First-principles data

| Compound | System | Theory | Remark | Result |
|---|---|---|---|---|
| a shorted capacitor of tetragonal (P4mm) PbTiO3 (001) between Pt(001) electrodes | 17 cation planes thick, ending in TiO2, fcc Pt strained to fit the film, abrupt single-domain model, with Zr in place of all the outermost cations at its top interface, polarized away from the top interface | LDA on r2SCAN+rVV10 geometries | the same calculation in HSE06 missed its lab check | electron barrier height for polarization directed away from the interface 0.35 eV; electron barrier height for polarization directed toward the interface 0.30 eV; hole barrier Φh at the interface with negative bound polarization charge 1.29 eV; hole barrier Φh at the interface with positive bound polarization charge 1.34 eV |
| Ca-Ti co-doped h-BN-like AlN (25% Ca, 25% Ti of cation sites), constrained to be planar | stress-free, one quasi-random Al24Ca12Ti12N48 cell | DFT-PBEsol | not checked against measurements | a 3.509 angstrom; c-axis lattice parameter 4.362 angstrom |